DFT results

ZrFe4Ir in F-43m by DFT (r2SCAN) -> C11 283 GPa, C12 133 GPa, C44 95.8 GPa
Sn2SeS in Pmn21 by r2SCAN+rVV10 -> enthalpy of formation -0.49 eV atom⁻¹
Ca4AgAuN in Cmcm by DFT (r2SCAN) -> Ca 3d partial density of states at the Fermi level per eV per Ca atom 0.26, Ag 4d partial density of states at the Fermi level per eV per Ag atom 0.010, Au 5d partial density of states at the Fermi level per eV per Au atom 0.016, N 2p partial density of states at the Fermi level per eV per N atom 0.11
Ag3Mo3O9(AsO4) in P-1 by r2SCAN shifted to the HSE06 gap -> RI at 589 nm (32° from the c axis) 2.32, refractive index at 589 nm in a direction 23° from the a axis 2.35, n(589 nm, E nearly ⊥ ac) 2.49